DFT-r2SCAN gives dissolved Ru in Ta$_{2}$C [P$\bar{3}$m1] (element-rich limits at μ$_{i}$ = μ$_{i}$(pure element) or where a vacancy formation energy reaches zero, other compounds neglected) (remark: this method missed its lab check; this route is in doubt) an equilibrium activation energy of diffusion by Ta vacancies, from its most stable site (Ta-rich) of 8.16 eV and an equilibrium activation energy of diffusion by Ta vacancies, from its most stable site (C-rich) of 7.06 eV.

optB86b-vdW on r2SCAN geometries predicts that dissolved Sn in Ta$_{2}$N [P$\bar{3}$1m] (element-rich limits at μ$_{i}$ = μ$_{i}$(pure element) or where a vacancy formation energy reaches zero, other compounds neglected) (remark: the same calculation in r2SCAN missed its lab check; this route is in doubt) has an equilibrium activation energy of diffusion by Ta vacancies, from its most stable site (Ta-rich) of 5.93 eV and an equilibrium activation energy of diffusion by Ta vacancies, from its most stable site (N-rich) of 4.39 eV.

optB86b-vdW on r2SCAN geometries gives dissolved Si in TaN [P$\bar{6}$m2] (element-rich limits at μ$_{i}$ = μ$_{i}$(pure element) or where a vacancy formation energy reaches zero, other compounds neglected) (remark: the same calculation in r2SCAN missed its lab check; this route is in doubt) an equilibrium activation energy of diffusion by Ta vacancies, from its most stable site (Ta-rich) of 6.86 eV and an equilibrium activation energy of diffusion by Ta vacancies, from its most stable site (N-rich) of 3.65 eV.

RPBE on r2SCAN geometries gives dissolved Si in TaC [Fm$\bar{3}$m] (element-rich limits at μ$_{i}$ = μ$_{i}$(pure element) or where a vacancy formation energy reaches zero, other compounds neglected) (remark: the same calculation in r2SCAN missed its lab check; this route is in doubt) an equilibrium activation energy of diffusion by Ta vacancies, from its most stable site (Ta-rich) of 6.58 eV and an equilibrium activation energy of diffusion by Ta vacancies, from its most stable site (C-rich) of 6.16 eV.

DFT-r2SCAN predicts that dissolved Ru in Ta$_{4}$N$_{3}$ [I4/mmm] (ordered alloy, rich limits from the elemental phases or the onset of spontaneous vacancy formation, competing phases neglected) (remark: this method missed its lab check) has an equilibrium activation energy of diffusion by Ta vacancies, from its most stable site (Ta-rich) of 3.86 eV and an equilibrium activation energy of diffusion by Ta vacancies, from its most stable site (N-rich) of 3.58 eV.